CaSc2O4 (Fd-3m)
functional: r2SCAN+rVV10
magnetic moment: 0.00 μB/atom